DFT results

| Formula | Space group | System | Method | Result |
|---|---|---|---|---|
| AuCuO₂ | R-3m, No. 166 | - | DFT (r2SCAN) | N(E) within ~0.2 eV of EF 0.459 states/eV per atom; avg. Fermi velocity vF 3.436 10⁵ m/s |
| N₂ScTi | Pmmn, No. 59 | - | PW91 | N(E) within ~0.2 eV of EF 0.303 states/eV per atom |
| MoN₂Zr | P-6m2, No. 187 | - | DFT (PBEsol) | N(E) within ~0.2 eV of EF 0.513 states/eV per atom; shear modulus (VRH average) 138.3 GPa; VRH Young's modulus 360.3 GPa; C11 491.1 GPa; C12 197.2 GPa; C13 232.2 GPa |
| CuLi | R-3m, No. 166 | cell parameters taken from LiZn | DFT (PBE) | N(E) within ~0.2 eV of EF 0.359 states/eV per atom |